At the DFT-r2SCAN level, the (001) surface of PtSi2 (space group Pnnm) (12.5 Å film) shows a calculated electronic band gap of 0.0 eV.
According to DFT-r2SCAN, a (100)-oriented BaMgAgGe2 surface (space group I-4m2) (4.5 Å film) has a specific surface energy of 0.8 J/m2.
According to rev-vdW-DF2, a two-dimensional crystal of NaTaOCl4 (space group C2/m) (2 layers) (remark: doubtful: the cells may differ in a second way, such as a distortion that only some of them made, so their differences needn't come from the stated change) has an EA of 5.0 eV.
At the DFT-HSE06 level, a (100)-oriented BaMgS2 surface (space group Pmmn) (12.5 Å film) shows a mean nearest-neighbour distance of 2.621 angstrom, a separation of the film's two opposite outermost atomic planes of 11.01 angstrom and a smallest interatomic separation of 2.411 angstrom.
At the AM05 level, a neutral Ag-on-Al antisite in ScAgCuAl (space group F-43m) (32-atom cell, from the pure elements) (remark: doubtful: it includes the strain energy of another functional's geometry) shows a defect formation energy of 0.8 eV.
At the PET-OMat-S (machine-learned potential) level, a (111)-oriented Fe surface (space group Fm-3m) (11.8 Å film) shows a specific surface energy of 2.5 J/m2. In the lab, Fe (phase not stated) shows a mean surface energy of 2.1 J/m² (generally measured just below melting point).
According to DFT-HSE06, BeCuS2 (space group P-4m2) has a N(E) within ~0.4 eV of EF of 0.370 states/eV per atom.
At the DFT-PBEsol level, α′-Ag3In shows a calculated electronic band gap of 0.0 eV.